DFT results

MoCsTeO6(11-20) [P312, trigonal], 8.0 Å film / PBEsol (remark: doubtful: the cells may differ in a second way, such as a distortion that only some of them made, so their differences needn't come from the stated change) / calculated band-gap energy 0.00 eV
Y3C2, (11-20)-oriented film, about 7 Å thick, with Lu for the outermost Y / HISS+SOC / calculated band-gap energy 0.00 eV
Sc4AsS3 [I4/mmm], (100) surface, 5.2 Å film / r2SCAN+D3(BJ)-ATM / calculated band-gap energy 0.00 eV
AlGa5N3Sb3(010) [Cm, monoclinic], 11.1 Å film / HSE06 / calculated band-gap energy 1.37 eV
Ti5Hf4Ni9 [P31m, trigonal] / r2SCAN / calculated band-gap energy 0.00 eV
Rh5Zn4Si [P4/mmm], (110) surface, 4.2 Å film / PBEsol / calculated band-gap energy 0.00 eV
α-Gd2S3 / HSE12 / calculated band-gap energy 1.43 eV [observed: Gd2S3 (phase not stated): band gap = 2.55 eV]
Au2VNb2(001) [I4/mmm, tetragonal], 7.6 Å film / mBEEF / calculated band-gap energy 0.00 eV
Rh2CaSi2(100) [I4/mmm, tetragonal], 8.1 Å film / HSE06 / calculated band-gap energy 0.00 eV
FrInO2 [I-42d], (110) surface, 15.7 Å film / PBEsol / calculated band-gap energy 1.27 eV
Co2Ru5 [R-3m, rhombohedral] / PBEsol+DMFT / calculated band-gap energy 0.00 eV
Sn4TiS5Se5 [Cm, monoclinic] / r2SCAN+rVV10 / calculated band-gap energy 0.45 eV
MgIn6Sn2 [P-3m1], (11-20) surface, 5.2 Å film / HSE06 / calculated band-gap energy 0.00 eV
Au3InSbBi(001) [P21/m, monoclinic], 8.8 Å film / HSE06 / calculated band-gap energy 0.00 eV
Ga3AgBa(100) [I4mm, tetragonal], 9.0 Å film / LDA / calculated band-gap energy 0.00 eV
GaBAs2(11-20) [P3m1, trigonal], 14.6 Å film / r2SCAN / calculated band-gap energy 0.31 eV